Simulation summary

[r2SCAN+rVV10 shifted to the HSE06 gap] Sr2CaP2 in Cmc2_1, orthorhombic: static refractive index n(0) = 2.54, high-frequency dielectric constant ε_∞ = 6.45, refractive index at a wavelength of 589 nm = 2.94, optical birefringence (λ → ∞) = 0.035, birefringence (λ = 589 nm) = 0.184, optical absorption edge at 1 μm⁻¹ (direct transitions only) = 2.14 eV
[r2SCAN+rVV10 shifted to the HSE06 gap] LaSCl in P2_1/c, monoclinic: static refractive index n(0) = 2.12, high-frequency dielectric constant ε_∞ = 4.50, refractive index at a wavelength of 589 nm = 2.20, optical birefringence (λ → ∞) = 0.108, birefringence (λ = 589 nm) = 0.134, V-number = 18
[r2SCAN+rVV10 shifted to the HSE06 gap] EuHgBr2 in R-3m, rhombohedral: static refractive index n(0) = 1.87, high-frequency dielectric constant ε_∞ = 3.49, refractive index at a wavelength of 589 nm = 1.93, optical birefringence (λ → ∞) = 0.056, birefringence (λ = 589 nm) = 0.084, V-number = 15
[r2SCAN+rVV10 shifted to the HSE06 gap] Cs2PbBe2Se4 in C2/m: static refractive index n(0) = 2.43, high-frequency dielectric constant ε_∞ = 5.92, refractive index at a wavelength of 589 nm = 2.64, optical birefringence (λ → ∞) = 0.214, birefringence (λ = 589 nm) = 0.341, optical absorption edge at 1 μm⁻¹ (direct transitions only) = 2.39 eV
[r2SCAN+rVV10 shifted to the HSE06 gap] Ba(PF6)2 in P1, triclinic: static refractive index n(0) = 1.41, high-frequency dielectric constant ε_∞ = 1.98, refractive index at a wavelength of 589 nm = 1.41, optical birefringence (λ → ∞) = 0.006, birefringence (λ = 589 nm) = 0.006, V-number = 130
[r2SCAN shifted to the HSE06 gap] Ag2CdSiSeS3 in Cm, monoclinic: static refractive index n(0) = 2.43, high-frequency dielectric constant ε_∞ = 5.89, refractive index at a wavelength of 589 nm = 2.65, optical birefringence (λ → ∞) = 0.068, birefringence (λ = 589 nm) = 0.092, optical absorption edge at 1 μm⁻¹ (direct transitions only) = 2.11 eV
[r2SCAN+rVV10 shifted to the HSE06 gap] Rb2ThBr2Cl4 in I4/mmm: static refractive index n(0) = 1.73, high-frequency dielectric constant ε_∞ = 2.99, refractive index at a wavelength of 589 nm = 1.76, optical birefringence (λ → ∞) = 0.024, birefringence (λ = 589 nm) = 0.027, V-number = 37
[r2SCAN+U shifted to the HSE06 gap] Ni17O4(AsO6)2(AsO4)4 in P2/m: static refractive index n(0) = 1.98, high-frequency dielectric constant ε_∞ = 3.92, refractive index at a wavelength of 589 nm = 2.02, optical birefringence (λ → ∞) = 0.021, birefringence (λ = 589 nm) = 0.021, V-number = 33